First-principles data

| compound | symmetry | theory | remark | formation energy per atom [eV/atom] |
|---|---|---|---|---|
| InNaRbKF₆ | F-43m | TM | - | -2.85 |
| In4Ga2P3As3 | P3m1 | DFT-HSE06 | doubtful: it includes the strain energy of another functional's geometry | -0.36 |
| YAlO2S | P4mm | DFT-r2SCAN | - | -3.11 |
| H₄SnNI₃ | R3 | DFT-HSE06 | - | -0.54 |